Computed values

* beta-Ga<sub>2</sub>O<sub>3</sub>, +2% biaxial strain parallel to (100): DFT (PBEsol) computed lowest direct bandgap 2.145 eV; vs measured: unstrained Ga2O3 (β, C2/m): smallest direct gap = 4.9 eV (ARPES)
* cuprite-type Ag<sub>2</sub>O: HSEsol computed lowest direct bandgap 1.173 eV; vs measured: band gap = 1.4 eV (direct, approximate)